Computed values

GaZn3Hf2 (No. 69), Al on the Zn site (site 2 of 2), 1/18 substitution
functional: DFT (PBEsol)
average DOS within approximately ±0.4 eV of the Fermi level: 0.416 states/eV per atom

CrFrSe2(11-20) (No. 166), film 3.9 angstroms in thickness
functional: r²SCAN+SOC
surface energy per unit area: 0.19 J/m²

AlZn2Cu5, slab model of the (100) surface, approximately 7 Å in thickness, {110}-oriented in the parent tetragonal frame, tin in place of the outermost aluminum
functional: DFT (PBEsol)
average nearest-neighbor distance ⟨d_NN⟩: 2.498 Å
thickness between the outermost atoms: 6.612 Å
shortest interatomic distance between a substituted site and the remainder of the film: 2.718 Å

Tl4HgS2(100) (No. 2), film 11.6 angstroms in thickness
functional: DFT (r2SCAN)
average nearest-neighbor distance ⟨d_NN⟩: 2.883 Å
film thickness (nucleus to nucleus): 10.72 Å
minimum interatomic distance: 2.724 Å